Computed values

When AsSbSe2Te (space group R3m, no. 160) is calculated with PET-OMat-S+D3(BJ) (machine-learned potential), the average volume per atom is 26.0 A^3/atom.
When the (010) surface of NiCu2 (space group Immm) (9.0 Å film) is calculated with PET-OMat-S (machine-learned potential), the surface energy σ is 1.91 J/m^2.
When YNi2B2C (space group I4/mmm) is calculated with DFT (PBE), the electronic density of states near the Fermi level (within about 0.4 eV) is 0.389 states/eV per atom.
When RbSrCl3 (space group Cmcm, no. 63) is calculated with PBE+D3(BJ), the directionally averaged hole effective mass (harmonic mean) is 1.754 m0.
When ordered In0.5Al0.25Ga0.25S0.75Se0.25 (space group Pm, no. 6) is calculated with DFT (PBEsol), the density is 4.741 g/cm3, the nearest-neighbor distance averaged over all atoms is 2.443 Å, the lattice parameter along the a axis is 4.460 Å, the lattice parameter b is 3.817 Å, the lattice parameter c is 10.32 Å and the angle between the a and c axes of the conventional cell is 90.16 °.
When an AuGaSeTe(11-20) slab (space group R3m, no. 160) (4.3 Å thick film) is calculated with DFT (PBEsol), the nearest-neighbor distance averaged over all atoms is 2.486 Å, the height difference between the highest and lowest nuclei in the film is 3.079 Å and the min. internuclear distance is 2.445 Å.
We ran DFT (PBEsol) on Sn3PbS4 (space group Pm-3m, no. 221) and found that its density is 5.939 g/cm3, its nearest-neighbor distance averaged over all atoms is 2.891 Å, its lattice parameter along the a axis is 5.783 Å, its average distance from Pb to its 6 nearest neighbors is 2.891 Å and its average distance from Sn to its 6 nearest neighbors is 2.891 Å.
When a (110)-oriented slab of LaCu2In (thickness t ≈ 7 Å) is calculated with DFT (r2SCAN), the electronic density of states near the Fermi level (within about 0.2 eV) is 0.624 states/eV per atom.
When a neutral As vacancy (site 3 of 6) in Ga5AlAs6 (space group P3m1) (48-atom cell, from the pure elements) is calculated with PET-OMat-S+D3(BJ) (machine-learned potential), the defect formation enthalpy ΔH_f is 2.94 eV.
We ran DFT (PBE) on ordered Zn0.25Cd0.75S (space group P-43m, no. 215) and found that its Hill-averaged shear modulus G_H is 20.20 GPa, its Hill-averaged Young's modulus is 54.22 GPa, its mixing enthalpy with respect to F-43m ZnS and F-43m CdS is 10.72 meV atom⁻¹, its Hill-averaged Poisson ratio is 0.342, its polycrystalline longitudinal sound velocity is 4.322 km s⁻¹ and its v_t (polycrystal) is 2.119 km s⁻¹.
We ran DFT-LDA on the Vac_Se⁰ defect in ordered InTe0.25Se0.25S0.5 (space group P3m1, no. 156) (32-atom supercell, referenced to the pure elements) (remark: doubtful: it includes the strain energy of another functional's geometry) and found that its defect formation enthalpy ΔH_f is 2.52 eV.
When NbCrC (space group P4/nmm, no. 129) is calculated with DFT (PBEsol), the theoretical band gap is 0.00 eV.
When BeNi (space group Pm-3m, no. 221) is calculated with DFT-LDA, the electronic density of states near the Fermi level (within about 0.2 eV) is 0.482 states/eV per atom and the average band velocity magnitude at E_F is 4.390 10⁵ m/s.
We ran DFT (PBEsol) on ordered Mg0.75Zn0.25Ge0.5Si0.5N2 (space group P1, no. 1) and found that its directionally averaged hole effective mass (harmonic mean) is 1.509 m0 and its mixing enthalpy with respect to P21 Zn2GeSiN4 and P21 Mg2GeSiN4 is -2.236 meV atom⁻¹.
When an yttrium oxytelluride(100) slab (space group I4/mmm, no. 139) (7.8 Å thick film) is calculated with DFT (PBEsol), the conduction band minimum below the vacuum level is 2.04 eV.
When a bcc indium(110) slab (10.7 Å thick film) is calculated with DFT (PBE), the work function Φ is 3.74 eV. When In (I4/mmm) is measured, the work function is 4.1 eV (approximate).
When the Ga_In⁰ defect in InGaS3 (space group R3c, no. 161) (40-atom supercell, referenced to the pure elements) is calculated with DFT (r2SCAN), the defect formation enthalpy ΔH_f is 0.36 eV.
We ran DFT (PBEsol) on TaWTe4 (space group P-6m2, no. 187) and found that its electronic density of states near the Fermi level (within about 0.4 eV) is 0.444 states/eV per atom.
When the (100) surface of β-Ga2O3 (space group C2/m) (11.9 Å film) is calculated with DFT (PBEsol), the ionisation energy is 7.08 eV.
When SnGeSi4O12 (space group C2, no. 5) is calculated with DFT (PBEsol), the average volume per atom is 13.5 A^3/atom.
We ran DFT (PBEsol) on a CaF2-type cobalt disilicide(111) slab (9.2 Å thick film) and found that its work function Φ is 5.25 eV. Measurements on CoSi2 (Fm-3m) find a work function of 4.62 eV (polycrystal).
We ran PBE+D3(BJ) on a sheet of 4Hc-TaSe2 (space group P63mc) (4 layers) and found that its electronic density of states near the Fermi level (within about 0.2 eV) is 0.773 states/eV per atom.
We ran hybrid DFT (HSE06) on a tetragonal platinum(II) sulfide(101) slab (9.0 Å thick film) and found that its theoretical direct band gap is 1.409 eV. As measured, PtS (tetragonal, B17, P42/mmc) has a band gap of 0.64 eV (polycrystal, thermal gap, p-type).
We ran MACE-MPA-0+D3(BJ) (machine-learned potential) on the Cl_S defect in chalcopyrite CuBS2 (1 in every 16 substituted) and found that its substitution energy E_sub is 0.66 eV.
When a sheet of Bi2Te3 (space group R-3m) (3 layers) is calculated with r²SCAN+D3(BJ), the conduction band minimum below the vacuum level is 4.34 eV. Experimentally, Bi2Te3 (R-3m) has an electron affinity of 5.2 eV.
We ran DFT (PBE) on a Ta2NbGe3Si3(001) slab (space group C2, no. 5) (6.7 Å thick film) and found that its work function Φ is 4.28 eV.
We ran PBE+D3(BJ) on an alpha-quartz silica(10-10) slab (space group P3221, no. 154) (7.1 Å thick film) (remark: doubtful: the cell's symmetry or starting geometry may have kept it from a lower structure) and found that its conduction band minimum below the vacuum level is 5.25 eV. Experimentally, SiO2 (amorphous) has an electron affinity of 0.9 eV (300 K, approximate).
We ran DFT (PBE) on a neutral N interstitial in Co2NiSi6 (space group P-3m1) (36-atom cell, from the pure elements) (remark: doubtful) and found that its defect formation enthalpy ΔH_f is 1.78 eV.
We ran DFT (PBE) on the H_i⁰ defect in PtCuAl4 (space group P4/mmm, no. 123) (24-atom supercell, referenced to the pure elements) (remark: doubtful: it includes the strain energy of another functional's geometry) and found that its defect formation enthalpy ΔH_f is 0.54 eV.
We ran DFT-LDA on the In_Ga⁰ defect in ordered In0.5Ga0.5Se (space group P-6m2, no. 187) (32-atom supercell, referenced to the pure elements) (remark: doubtful: it includes the strain energy of another functional's geometry) and found that its defect formation enthalpy ΔH_f is 0.08 eV.
We ran PET-OMat-S (machine-learned potential) on a neutral Li vacancy (next to 1 Br and 5 Cl) in Li4Cl3Br (space group C2/m) (under +3% of biaxial strain in the (001) plane ({311} on the underlying cubic axes), 32-atom cell, from the pure elements) and found that its defect formation enthalpy ΔH_f is 3.36 eV.
We ran r²SCAN+rVV10 on a (110)-oriented slab of LiIrGa2 (~8 Å thick, outermost Li replaced by Ag) and found that its work function Φ is 4.69 eV.